Computed values

Calculations on BaSrMgS3 (space group Pnma) with r2SCAN+rVV10 yield a quadrupole coupling size (Sr) of 17.0 MHz, a highest NQR line (Sr) of 2.79 MHz, a field gradient Vzz (Mg) of 0.132 ×10²¹ V/m², a field gradient's asymmetry (Mg) of 0.86, a quadrupole coupling size (Mg) of 0.635 MHz and a highest NQR line (Mg) of 0.172 MHz.
With r2SCAN, we obtain for Ag3CoC6N6 (space group P-31m, No. 162) a formation energy of 0.36 eV/atom.